DFT results

## Ni3TlTe3 in P63/m
TPSS results
density of states within about 0.4 eV of the Fermi energy: 0.809 states/eV per atom